Calculated properties

- Hf2ZrTiO8 (space group Imm2): HSE06 (remark: doubtful: it includes the strain energy of another functional's geometry) alloy formation enthalpy from the Immm parent compounds Hf3TiO8 and Zr3TiO8 1.361 meV/atom